compound & system & functional & remark & reaction energy (electronic) [eV] & free energy of reaction, ΔG$_r$, at 200 °C and a partial pressure of 1 bar for each gas [eV] & free energy of reaction, ΔG$_r$, at 300 °C and a partial pressure of 1 bar for each gas [eV] & free energy of reaction, ΔG$_r$, at 400 °C and a partial pressure of 1 bar for each gas [eV] \\
\hline
reaction 2 Ni(tmeda)Cl2(g) + 8/7 SiH3CH3(g) → Ni2Si(s) + 2 tmeda(g) + 1/7 SiCl4(g) + 8/7 CH3(g) + 24/7 HCl(g) & tmeda: tetramethylethylenediamine & r2SCAN+rVV10//rev-vdW-DF2 & this method missed its lab check, putting depositions too far uphill & 2.95 & -0.09 & -0.64 & -1.20 \\
reaction RhCp(CO)2(g) + 5 (CH3)2NNH2(g) → Rh(s) + 5 CH3NCH2(g) + 5 HCN(g) + 2 CO(g) + 15/2 H2(g) & - & r2SCAN+rVV10//rev-vdW-DF2 & this method missed its lab check, putting depositions too far uphill & 11.32 & -0.40 & -2.35 & -4.33 \\
reaction Mo(N(CH3)2)4(g) + 2 Si2H6(g) → Mo(s) + 4 SiH3N(CH3)2(g) & - & rev-vdW-DF2 & this method missed its lab check, putting depositions too far uphill & -2.94 & -3.64 & -3.80 & -3.95 \\
reaction Ni(CH2CHCH2)Cp(g) + 2 SiH4(g) → NiSi2(s) + CpH(g) + CH3CHCH2(g) + 3 H2(g) & - & r2SCAN+rVV10//rev-vdW-DF2 & this method missed its lab check, putting depositions too far uphill & -2.41 & -3.49 & -3.72 & -3.95 \\
reaction Ru(EtCp)(dmpd)(g) → Ru(s) + 9 C(s) + 5 CH4(g) & dmpd: 2,4-dimethylpentadienyl & rev-vdW-DF2 & this method missed its lab check, putting depositions too far uphill & -5.27 & -7.92 & -8.41 & -8.88 \\
the reaction 2 RuH2(PF3)4(g) + 3/2 Si2H6(g) → Ru2Si3(s) + 8 PF3(g) + 13/2 H2(g) & - & optB88-vdW//rev-vdW-DF2 & this method missed its lab check, putting depositions too far uphill & 0.90 & -6.91 & -8.37 & -9.82 \\
the reaction Mo(s) + MoO2I2(g) → MoI2(s) + MoO2(s) & - & rev-vdW-DF2 & this method missed its lab check, putting depositions too far uphill & -2.69 & -1.48 & -1.24 & -1.01 \\
overall ALD reaction RuCl4(g) + 4 SiH(CH3)3(g) → Ru(s) + 4 SiCl(CH3)3(g) + 2 H2(g) & - & rev-vdW-DF2 & this method missed its lab check, putting depositions too far uphill & -6.03 & -6.37 & -6.43 & -6.49 \\